With GGA-PBEsol, we obtain for NbIr in P4/mmm, No. 123 (ε = -1.5% along [100], all other strain components zero) (remark: without LO-TO splitting) a highest optical phonon frequency at Γ of 218 1/cm.
With GFN1-xTB (tight binding), we obtain for rock-salt InAs (+1% biaxial strain parallel to (001)) an E_strained − E_unstrained of 3.471 meV per atom and a mean in-plane stress σ∥ (positive = tensile) of 2.748 GPa.